We ran HSE06 on AgInI₂ (P4̄2₁m) and found that its calculated least direct gap is 2.01 eV and its calculated band gap with spin-orbit coupling is 1.63 eV.

When Al₂GeO₅ (Pmmn) is calculated with HSE06, the calculated least direct gap is 5.39 eV, the density is 4.41 g/cm³ and the energy above competing phases is 38 meV/atom.

We ran r2SCAN on Be2InSi2N5 (Pna21) and found that its calculated least direct gap is 3.91 eV.

When BiGeSe₄ (P1̄) is calculated with r2SCAN+rVV10, the calculated least direct gap is 1.13 eV.

We ran r2SCAN on Sc3AlN4 (I-43m) and found that its calculated least direct gap is 0.75 eV.

When Ag₃B₇O₁₃Cl (F4̄3c) is calculated with HSE06, the calculated least direct gap is 1.90 eV and the density is 4.58 g/cm³.

When Sm4Lu2O9 (C2/m) is calculated with r2SCANh (remark: 4f levels left out), the calculated least direct gap is 5.19 eV and the calculated band gap with spin-orbit coupling is 4.91 eV.

We ran r2SCAN+U on CuMg₂NiO₄ (Imma) and found that its calculated least direct gap is 1.16 eV.

When Fe2SBr2 (F222) is calculated with r2SCAN+rVV10, the calculated least direct gap is 0.75 eV.

We ran HSE06 on PbBi₂MgO₈ (Imm2) and found that its calculated least direct gap is 0.54 eV.

When Sn₂BiF (P1) is calculated with r2SCAN+rVV10, the calculated least direct gap is 0.34 eV.

We ran r2SCAN+rVV10 on ordered InTe₀.₅S₂.₅ (P2₁/c) and found that its calculated least direct gap is 1.73 eV.

We ran r2SCAN+U on CoNbF₆ (Cmmm) and found that its calculated least direct gap is 1.12 eV.

When PbFe₂O₄ (P1) is calculated with HSE06, the calculated least direct gap is 4.18 eV, the density is 5.33 g/cm³ and the energy above competing phases is 28 meV/atom.

When Zr₃O₇ (P1̄) is calculated with r2SCAN+rVV10, the calculated least direct gap is 2.83 eV.

We ran r2SCAN+U on Y₂Ni₂O₅ (P1̄) and found that its calculated least direct gap is 2.69 eV.

When AuAlWO₆ (P2₁/m) is calculated with r2SCAN, the calculated least direct gap is 1.72 eV.

When YSc₅N₆ (C2/m) is calculated with HSE06, the calculated least direct gap is 1.85 eV.

We ran HSE06+D3 on MgMoF₈ (P3̄) and found that its calculated least direct gap is 5.56 eV and its density is 3.39 g/cm³.

We ran HSE06 on magnesium fluosilicate (Pn3̄) and found that its calculated least direct gap is 10.29 eV.

When PbOs₂O₆ (P3̄1m) is calculated with HSE06, the calculated least direct gap is 2.22 eV, the density is 8.97 g/cm³ and the energy above competing phases is -22 meV/atom.

When Bi₆IrO₁₂ (P1̄) is calculated with HSE06, the calculated least direct gap is 1.53 eV.

We ran HSE06 on tetragonal SrZrO3 (I4/mcm) and found that its calculated least direct gap is 5.29 eV.

When LiMgZnCoMn₂O₈ (P4₃) is calculated with HSE06, the calculated least direct gap is 3.39 eV and the density is 4.82 g/cm³.

When LiAgFeNbO₅ (C2) is calculated with HSE06, the calculated least direct gap is 3.08 eV.

When CdBr2Cl3 (P-1) is calculated with HSE06, the calculated least direct gap is 2.60 eV and the calculated band gap with spin-orbit coupling is 2.51 eV.

We ran HSE06 on K8Sr2W4ReO20(AsO4) (P1) and found that its calculated least direct gap is 3.72 eV, its density is 3.90 g/cm³ and its energy above competing phases is 27 meV/atom.

We ran HSE06 on KBiRe₂O₆ (Pmn2₁) and found that its calculated least direct gap is 1.73 eV.

We ran r2SCAN+rVV10 on MgPNS₂ (P3̄) and found that its calculated least direct gap is 0.58 eV.

When ZrTa₂O₆ (P2₁/c) is calculated with HSE06, the calculated least direct gap is 1.29 eV, the density is 8.42 g/cm³ and the energy above competing phases is 50 meV/atom.

We ran HSE06 on BiTa₃O₉ (P2₁/m) and found that its calculated least direct gap is 4.27 eV, its density is 8.82 g/cm³ and its energy above competing phases is 12 meV/atom.

We ran HSE06 on BeBH₄ (C2/m) and found that its calculated least direct gap is 5.51 eV.